Computed values

DFT (r2SCAN) predicts that Mo1 Si3 Tc4 (No. 63) has a relative spread of the superconducting gap over the Fermi surface (r2SCAN, with any SOC correction) of 45 %, a clean-limit λL (r2SCAN, SOC-corrected where applicable) of 70 nm, a ξ0 (clean limit, r2SCAN + any SOC correction) of 113 nm, a λep⟨(ħω)²⟩ in r²SCAN, including any correction for spin–orbit coupling of 340 meV² and an ω_log (r2SCAN, with any SOC correction) of 21.8 meV.